DFT results

low-density amorphous InGaZnO₄ (5.24 g/cm³), O atom (bonded to 3 In and 1 Ga at 1.83 to 2.61 Å), undefected host, quenched structure no. 8 / LAK on r2SCAN geometries (remark: such values missed their lab check; a learned potential made the glass) / ¹⁷O quadrupolar coupling constant C_Q -2.49 MHz